When undoped LaAlO3 (perovskite, R-3c) is measured, the band gap is 5.6 eV. When La-site Lu (Lu_La) in rhombohedral lanthanum aluminate (on 1 of 8 sublattice sites) is calculated with revPBE0+SOC, the theoretical largest gap near EF is 6.577 eV and the theoretical electronic gap between occupied and empty levels is 6.577 eV.

When Se-site As (As_Se) in CeSeH [No. 194] (on 1 of 8 sublattice sites) is calculated with r2SCAN, the net spin magnetisation per cell is 7 μB and the largest single-site spin moment (m_max) is 0.880 μB.